Calculated properties

HSE06 hybrid DFT predicts that Cs2 F6 P1 Rb1 (space group Fm-3m, No. 225) has an E_f of -2.45 eV/atom.

vdW-DF3-opt1 gives Hf2ZrSSe5 (space group Cm) (+2% biaxial strain in the (001) plane) a theoretical energy band gap of 0.67 eV.

PBEsol+D3(BJ) predicts that Cd1 P4 Zn1 (space group Pc, No. 7) has a V/N of 20.6 Å³ per atom.

HSE12 predicts that CdHfN2 (space group R-3m) (+0.8% biaxial strain in the (0001) plane) has a V/N of 12.6 Å³ per atom.

DFT (PBEsol) predicts that Co1 Ir1 Si2 (space group Pmn21, No. 31) (same cell size and shape as IrPdSi2) has a density of electronic states g(E) within roughly 0.2 eV on either side of the Fermi level of 0.807 states/eV per atom.

r2SCAN meta-GGA predicts that Nb1 O4 Sc1 (space group C2/m, No. 12) has an E_f of -3.39 eV/atom.

r2SCAN meta-GGA gives At2 Cl2 Cs2 Pb1 (space group I4/mmm, No. 139) (under uniaxial strain of +2% in the [110] direction) (remark: without LO-TO splitting) a highest-frequency Γ mode without LO–TO splitting of 106 cm-1.

r2SCAN meta-GGA gives Ge3 Hf3 N8 (space group R-3m, No. 166) a D_calc of 8.770 g/cm^3, an average nearest-neighbour interatomic distance of 1.974 angstrom, an a-axis lattice constant of 6.166 angstrom, a cell parameter along the c axis of 14.93 angstrom and an average distance from Hf to its 6 nearest neighbors of 2.162 angstrom.

LAK gives MgLaNi2Ge2 (space group P-3m1) a V/N of 18.3 Å³ per atom.

r2SCAN meta-GGA predicts that SrPbF6 (space group R-3) (on the lattice of SrSnF6) has a lowest Γ-point phonon frequency excluding acoustic modes (imaginary reported as negative) of 52.50 cm-1.

DFT (PBEsol) predicts that Cu1 Hf1 Pt1 Si2 (space group I-4m2, No. 119) has an incompressibility of 185 GPa.

r2SCAN meta-GGA gives In1 N4 Sc3 (space group P4/mmm, No. 123) (+1.5% axial strain along [001] at fixed cross-section) an average nearest-neighbour interatomic distance of 2.262 angstrom, a smallest first-neighbour distance of scandium of 2.244 angstrom and a largest Sc–ligand distance in the first coordination shell of 2.357 angstrom.

r2SCAN meta-GGA gives K2 Ni1 O2 S2 Sr2 (space group I4/mmm, No. 139) a net spin moment of 0.21 μB per atom.

GFN1-xTB (tight binding) gives Mo2 S8 Ti1 Zr1 (space group Cm, No. 8) (remark: doubtful: it relaxed to a cell whose proportions differ from the given one's by over 8%) a theoretical energy band gap of 0.00 eV.

PET-OMat-S (machine-learned potential) gives Be1 Hg2 Te5 Zn2 (space group R3m, No. 160) an E_f of -0.27 eV/atom.

r2SCAN+D3(BJ)-ATM gives BeCd3Se2Te2 (space group Fmm2) an εs of 10.3.